DFT results

unsupported (1̄11) nanosheet comprising 5 cationic layers of m-ZrO₂ (P21/c), 2×1 cell, bare / r2SCAN+rVV10 (remark: not checked against measurements) / mean QTAIM charge of the cations in cation plane 1 from the surface (top and bottom averaged): 2.64 e / mean QTAIM charge of the cations in cation plane 2 from the surface (top and bottom averaged): 2.68 e / mean QTAIM charge of the cations in cation plane 3 from the surface (top and bottom averaged): 2.68 e
Pca2_1 HfO₂ (011) slab in vacuum (8 cation layers), polar axis c, at +3% biaxial strain, with 1 × (OH⁻ added on the positive face and H⁺ added on the negative face) per 39 Å² cell / r2SCAN+rVV10 (remark: not checked against measurements) / cation Bader charge averaged over cation layer 1 (layer 1 at the positive polar face): 2.61 e / cation Bader charge averaged over cation layer 2 (layer 1 at the positive polar face): 2.65 e / cation Bader charge averaged over cation layer 3 (layer 1 at the positive polar face): 2.66 e / cation Bader charge averaged over cation layer 4 (layer 1 at the positive polar face): 2.66 e / cation Bader charge averaged over cation layer 5 (layer 1 at the positive polar face): 2.67 e / cation Bader charge averaged over cation layer 6 (layer 1 at the positive polar face): 2.66 e
Pca2_1 Hf₀.₅Zr₀.₅O₂ (100) slab in vacuum (6 cation layers), polar axis c, Hf and Zr in alternate planes, with 2 HCl taken up on each face per 26 Å² cell / r2SCAN+rVV10 (remark: not checked against measurements) / cation Bader charge averaged over cation layer 1 (layer 1 at the positive polar face): 2.63 e / cation Bader charge averaged over cation layer 2 (layer 1 at the positive polar face): 2.67 e / cation Bader charge averaged over cation layer 3 (layer 1 at the positive polar face): 2.67 e / cation Bader charge averaged over cation layer 4 (layer 1 at the positive polar face): 2.67 e / cation Bader charge averaged over cation layer 5 (layer 1 at the positive polar face): 2.67 e / cation Bader charge averaged over cation layer 6 (layer 1 at the positive polar face): 2.63 e